Computed values

With LAK on r²SCAN geometries, we obtain for an In atom (bonded to 5 O at 2.06 to 2.22 Å) in low-density a-InGaZnO4 (ρ = 4.75 g/cm³) (no defects, quench #5) (remark: such values missed their lab check, which had only other elements; a learned potential made the glass) a nuclear quadrupole interaction constant C_Q(¹¹⁵In) of -173 MHz.